CH₃ on (CH₃)₃CN/Mo(321) at a precoverage of 3.0 (CH₃)₃CN/nm², in-plane cell area 1.67 nm² by rev-vdW-DF2 (remark: the layer has a lower arrangement that the search missed; the search may have missed a lower arrangement of the layer) => net Bader charge on the adsorbate -0.47 e, work function change on adsorption -0.03 eV, highest harmonic wavenumber of the adsorbate 2981 cm-1
NH2 adsorbed on Ir(211) precovered with 1.6 (MeCp) per nm², 1.82 nm² cell by rev-vdW-DF2 => net Bader charge on the adsorbate -0.26 e, work function change on adsorption -0.21 eV, highest harmonic wavenumber of the adsorbate 3447 cm-1